Computed values

[r2SCAN] hexagonal AlFeMn (P6_3/mmc): volume per atom = 13.3 Å^3/atom
[r2SCAN] BaSbO3 (R-3): volume per atom = 15.3 Å^3/atom